crystal; space group; case; functional; remark; result
zinc-blende silicon carbide; -; Cr-for-C substitution (Cr(C)), net charge +1, 3 unpaired e⁻, Cr relaxes off-site to a V-Cr_i-like complex, no scattering by free electrons or holes; r2SCAN + T-matrix and Boltzmann transport; "this method missed its lab check on dopants that give free carriers; the defect's scattering is probably a little low; leaves out scattering by the defect's spin or reorientation; may not be converged in the phonon mesh; rough, as it's largely extrapolated to long waves"; phonon heat conductivity for 1 × 10²¹ defects per cubic centimeter at 300 K 71.3 W m⁻¹ K⁻¹
α-Al2O3; R-3c; averaged over directions; HSE06 (partly with r2SCAN force constants) + Boltzmann transport (3- and 4-phonon and isotope scattering); not checked against measurements; "κ_lat at 300 K with boundary scattering (L = 20 nm) 12.9 W m⁻¹ K⁻¹; κ_lat at 300 K with boundary scattering (L = 100 nm) 21.7 W m⁻¹ K⁻¹; κ_lat at 300 K with boundary scattering (L = 1000 nm) 31.8 W m⁻¹ K⁻¹"
cubic aluminum antimonide; -; H at an interstitial site (H(i)), charge state -1, free-carrier scattering neglected; r2SCAN + T-matrix and Boltzmann transport; "this method missed its lab check on dopants that give free carriers; the defect's scattering is probably a little low"; "κ_lat(300 K) at a defect concentration of 1×10¹⁷ cm⁻³ 62.7 W m⁻¹ K⁻¹; κL at 300 K with 1 × 10¹⁸ defects/cm³ 61.3 W m⁻¹ K⁻¹; 300 K lattice thermal conductivity at a defect density of 1E19 cm-3 51.5 W m⁻¹ K⁻¹; κph (T = 300 K, N_def = 1 × 10²⁰ cm⁻³) 27.4 W m⁻¹ K⁻¹; phonon heat conductivity for 1 × 10²¹ defects per cubic centimeter at 300 K 10.8 W m⁻¹ K⁻¹"
bixbyite indium(III) oxide; Ia-3; Mg-for-In substitution (Mg(In)), In site with C2 symmetry, charge state +1, free-carrier scattering neglected, defect concentration 1 × 10²⁰ cm⁻³; PBEsol (partly with r2SCAN force constants) + T-matrix and Boltzmann transport; the same calculation in r2SCAN missed its lab check on dopants that give free carriers; lattice thermal conductivity at 300 K with defect scattering from the mass difference only 12.3 W m⁻¹ K⁻¹
beta-gallium(III) oxide; C2/m; Au-for-Ga substitution (Au(Ga)), octahedral Ga site, +2 charge state, phonon-carrier scattering neglected, defect concentration 1×10²⁰ cm⁻³, lattice parameters b < c < a; PBEsol (partly with r2SCAN force constants) + T-matrix and Boltzmann transport; "the same calculation in r2SCAN missed its lab check on dopants that give free carriers; the defect's scattering is probably a little low"; "κL along a at 300 K 10.9 W m⁻¹ K⁻¹; b-axis lattice thermal conductivity κ_lat at 300 K 17.7 W m⁻¹ K⁻¹; κ_lat normal to the ab plane at 300 K 14.3 W m⁻¹ K⁻¹"
zinc-blende gallium(III) phosphide; -; Si at an interstitial site (Si(i)), defects of charge +2 at 1 × 10²⁰ cm⁻³, no scattering by free electrons or holes; r2SCAN + T-matrix and Boltzmann transport; "this method missed its lab check on dopants that give free carriers; the defect's scattering is probably a little low"; lattice thermal conductivity κL at 300 K with the defect modeled as a massless force-constant perturbation 59.0 W m⁻¹ K⁻¹
ZnInGaO4; R3m; S on O's site, ordered model, (1 Ga + 3 Zn)-coordinated O site, neutral, 1e20 defects/cm³, averaged over directions; PBEsol (partly with r2SCAN force constants) + T-matrix and Boltzmann transport; "the same calculation in r2SCAN missed its lab check; the real, disordered material conducts heat much less well"; "κ_lat at 300 K with boundary scattering (L = 20 nm) 4.93 W m⁻¹ K⁻¹; κ_lat at 300 K with boundary scattering (L = 100 nm) 8.37 W m⁻¹ K⁻¹; κ_lat at 300 K with boundary scattering (L = 1000 nm) 14.2 W m⁻¹ K⁻¹"
diamond cubic silicon; Fd-3m; Ge on a lattice site (Ge(Si)), charge state q = 0; PBEsol (partly with r2SCAN force constants) + T-matrix and Boltzmann transport; the same calculation in r2SCAN missed its lab check; "κ_lat(300 K) at a defect concentration of 1×10¹⁷ cm⁻³ 131 W m⁻¹ K⁻¹; κL at 300 K with 1 × 10¹⁸ defects/cm³ 130 W m⁻¹ K⁻¹; 300 K lattice thermal conductivity at a defect density of 1E19 cm-3 119 W m⁻¹ K⁻¹; κph (T = 300 K, N_def = 1 × 10²⁰ cm⁻³) 85.3 W m⁻¹ K⁻¹; phonon heat conductivity for 1 × 10²¹ defects per cubic centimeter at 300 K 39.5 W m⁻¹ K⁻¹"
zinc-blende gallium(III) arsenide; F-43m; Pd-for-Ga substitution (Pd(Ga)), defects of charge -1 at 1 × 10²⁰ cm⁻³, no scattering by free electrons or holes; HSE06 (partly with r2SCAN force constants) + T-matrix and Boltzmann transport; "the same calculation in r2SCAN missed its lab check on dopants that give free carriers; the defect's scattering is probably a little low; rough, as its electronic state depends on the k-points; rough, as an atom is too loosely held to be harmonic; the force constants are rough"; "κ_lat at 300 K with boundary scattering (L = 20 nm) 5.48 W m⁻¹ K⁻¹; κ_lat at 300 K with boundary scattering (L = 100 nm) 9.97 W m⁻¹ K⁻¹; κ_lat at 300 K with boundary scattering (L = 1000 nm) 14.9 W m⁻¹ K⁻¹"
zinc-blende InP; F-43m; Cd on In's site, charge -1, no free-carrier scattering, 1e20 defects/cm³; HSE06 (partly with r2SCAN force constants) + T-matrix and Boltzmann transport; the same calculation in r2SCAN missed its lab check on dopants that give free carriers; lattice thermal conductivity at 300 K with defect scattering from the mass difference only 71.6 W m⁻¹ K⁻¹
β-Si3N4; P63/m; P on N's site, 6h N site, charge +1, 1 unpaired electron, no free-carrier scattering, 1e20 defects/cm³, averaged over directions; HSE06 (partly with r2SCAN force constants) + T-matrix and Boltzmann transport; "the same calculation in r2SCAN missed its lab check on dopants that give free carriers; the defect's scattering is probably a little low; leaves out scattering by the defect's spin or reorientation; this method makes the pure crystal's conductivity far too high"; "κ_lat at 300 K with boundary scattering (L = 20 nm) 18.0 W m⁻¹ K⁻¹; κ_lat at 300 K with boundary scattering (L = 100 nm) 33.3 W m⁻¹ K⁻¹; κ_lat at 300 K with boundary scattering (L = 1000 nm) 50.7 W m⁻¹ K⁻¹"
rock-salt magnesia; -; Hf-for-Mg substitution (Hf(Mg)), defects of charge +2 at 1 × 10²⁰ cm⁻³, no scattering by free electrons or holes; r2SCAN + T-matrix and Boltzmann transport; "this method missed its lab check on dopants that give free carriers; the defect's scattering is probably a little low"; κ_lat at 300 K with the defect modeled as a pure force-constant perturbation 46.3 W m⁻¹ K⁻¹
monoclinic hafnia; -; B-for-Hf substitution (B(Hf)), 1E20 defects/cm3 of charge -1, B shifted off its lattice site (interstitial-like, adjacent vacancy), no phonon scattering by carriers, direction-averaged; PBEsol (partly with r2SCAN force constants) + T-matrix and Boltzmann transport; "the same calculation in r2SCAN missed its lab check on dopants that give free carriers; the host's anharmonic force constants fit less well than usual"; lattice thermal conductivity at 300 K with defect scattering from the mass difference only 12.2 W m⁻¹ K⁻¹
cubic carbon; Fd-3m; Mg on a lattice site (Mg(C)), defect charge +1, spin moment 3 μB, phonon-electron scattering not included; PBEsol (partly with r2SCAN force constants) + T-matrix and Boltzmann transport; "the same calculation in r2SCAN missed its lab check on dopants that give free carriers; leaves out scattering by the defect's spin or reorientation; from a small supercell, whose images affect the defect strongly"; "κ_lat(300 K) at a defect concentration of 1×10¹⁷ cm⁻³ 2300 W m⁻¹ K⁻¹; κL at 300 K with 1 × 10¹⁸ defects/cm³ 2160 W m⁻¹ K⁻¹; 300 K lattice thermal conductivity at a defect density of 1E19 cm-3 1560 W m⁻¹ K⁻¹; κph (T = 300 K, N_def = 1 × 10²⁰ cm⁻³) 622 W m⁻¹ K⁻¹"
zinc-blende boron nitride; -; S-for-N substitution (S(N)), defects of charge +1 at 1 × 10²⁰ cm⁻³, no scattering by free electrons or holes; HSE06 (partly with r2SCAN force constants) + T-matrix and Boltzmann transport; "the same calculation in r2SCAN missed its lab check on dopants that give free carriers; the defect's scattering is probably a little low"; κ_lat at 300 K with the defect modeled as a pure force-constant perturbation 766 W m⁻¹ K⁻¹
zinc-blende GeSi; F-43m; Hf-for-Ge substitution (Hf(Ge)), ordered cell, q = 0, Hf relaxed off-site; PBEsol (partly with r2SCAN force constants) + T-matrix and Boltzmann transport; "the same calculation in r2SCAN missed its lab check; rough, as it's largely extrapolated to long waves; from a small supercell, whose images affect the defect strongly; the real, disordered material conducts heat much less well"; phonon heat conductivity for 1 × 10²¹ defects per cubic centimeter at 300 K 10.3 W m⁻¹ K⁻¹
cassiterite (stannic oxide); -; Fe at an interstitial site (Fe(i)), q = +3, 5 unpaired e⁻, directional avg., excl. free-carrier scattering; PBEsol (partly with r2SCAN force constants) + T-matrix and Boltzmann transport; "the same calculation in r2SCAN missed its lab check on dopants that give free carriers; the defect's scattering is probably a little low; leaves out scattering by the defect's spin or reorientation; rough, as an atom is too loosely held to be harmonic"; "κ_lat(300 K) at a defect concentration of 1×10¹⁷ cm⁻³ 38.3 W m⁻¹ K⁻¹; κL at 300 K with 1 × 10¹⁸ defects/cm³ 37.9 W m⁻¹ K⁻¹; 300 K lattice thermal conductivity at a defect density of 1E19 cm-3 34.8 W m⁻¹ K⁻¹; κph (T = 300 K, N_def = 1 × 10²⁰ cm⁻³) 22.2 W m⁻¹ K⁻¹; phonon heat conductivity for 1 × 10²¹ defects per cubic centimeter at 300 K 8.97 W m⁻¹ K⁻¹"
w-aluminum nitride; -; Ge-for-Al substitution (Ge(Al)), q = -1, defect density 1×10²⁰ cm⁻³, without phonon-carrier scattering, orientational average; r2SCAN + T-matrix and Boltzmann transport; "this method missed its lab check on dopants that give free carriers; the defect's scattering is probably a little low"; "κ_lat at 300 K with boundary scattering (L = 20 nm) 26.5 W m⁻¹ K⁻¹; κ_lat at 300 K with boundary scattering (L = 100 nm) 50.3 W m⁻¹ K⁻¹; κ_lat at 300 K with boundary scattering (L = 1000 nm) 71.6 W m⁻¹ K⁻¹"
zinc-blende boron phosphide; -; Li at an interstitial site (Li(i)), defects of charge +1 at 1 × 10²⁰ cm⁻³, no scattering by free electrons or holes; r2SCAN + T-matrix and Boltzmann transport; this method missed its lab check on dopants that give free carriers; "κ_lat at 300 K with boundary scattering (L = 20 nm) 30.9 W m⁻¹ K⁻¹; κ_lat at 300 K with boundary scattering (L = 100 nm) 84.8 W m⁻¹ K⁻¹; κ_lat at 300 K with boundary scattering (L = 1000 nm) 205 W m⁻¹ K⁻¹"
zinc-blende ZnSe; -; -; r2SCAN + Boltzmann transport (3- and 4-phonon and isotope scattering); only informally compared with measurements; "κ_lat at 300 K with boundary scattering (L = 20 nm) 4.22 W m⁻¹ K⁻¹; κ_lat at 300 K with boundary scattering (L = 100 nm) 8.56 W m⁻¹ K⁻¹; κ_lat at 300 K with boundary scattering (L = 1000 nm) 14.4 W m⁻¹ K⁻¹"
alpha-beryllia; -; Cr-for-Be substitution (Cr(Be)), 1 × 10^20 defects per cm^3, each with charge -1 and 5 unpaired electrons, no phonon scattering by free carriers; PBEsol (partly with r2SCAN force constants) + T-matrix and Boltzmann transport; "the same calculation in r2SCAN missed its lab check on dopants that give free carriers; the defect's scattering is probably a little low; leaves out scattering by the defect's spin or reorientation"; "300 K lattice thermal conductivity k⊥c 153 W m⁻¹ K⁻¹; lattice contribution to the thermal conductivity in the c direction at 300 K 162 W m⁻¹ K⁻¹"
c-BAs; -; Cu on B's site, charge -2, no free-carrier scattering; PBEsol (partly with r2SCAN force constants) + T-matrix and Boltzmann transport; the same calculation in r2SCAN missed its lab check on dopants that give free carriers; "κ_lat(300 K) at a defect concentration of 1×10¹⁷ cm⁻³ 1230 W m⁻¹ K⁻¹; κL at 300 K with 1 × 10¹⁸ defects/cm³ 1050 W m⁻¹ K⁻¹; 300 K lattice thermal conductivity at a defect density of 1E19 cm-3 506 W m⁻¹ K⁻¹; κph (T = 300 K, N_def = 1 × 10²⁰ cm⁻³) 146 W m⁻¹ K⁻¹; phonon heat conductivity for 1 × 10²¹ defects per cubic centimeter at 300 K 50.9 W m⁻¹ K⁻¹"
diamond-cubic Ge; Fd-3m; S on Ge's site, charge +1, 1 unpaired electron, no free-carrier scattering, 1e20 defects/cm³; r2SCAN + T-matrix and Boltzmann transport; "this method missed its lab check on dopants that give free carriers; leaves out scattering by the defect's spin or reorientation; sensitive to a small gap between the defect's levels"; "lattice thermal conductivity at 300 K with defect scattering from the mass difference only 55.4 W m⁻¹ K⁻¹; κ_lat at 300 K with the defect modeled as a pure force-constant perturbation 30.0 W m⁻¹ K⁻¹"